{"compound": "downeyite (SeO2)", "method": "LDA", "formation energy [eV/atom]": -0.95, "experiment": "formation enthalpy = -225.35 kJ/mol (298 K)"}
{"compound": "orthopyroxene MnGeO3", "method": "revPBE", "formation energy [eV/atom]": -1.43}
{"compound": "tetragonal Ir1 Nb1", "space_group": "P4/mmm", "method": "r2SCANh", "formation energy [eV/atom]": -0.64}
{"compound": "iron pyrite (FeS2)", "method": "MS2", "formation energy [eV/atom]": -0.68, "experiment": "formation enthalpy = -178.2 kJ/mol (pyrite, 298 K)"}